Simulation summary

compound	functional	calculated Eg(ZrSeS) [eV]	calculated Eg(PtSSe) [eV]
PtSSe on ZrSeS	HSE06 with r2SCAN's spin-orbit shift	1.38	2.11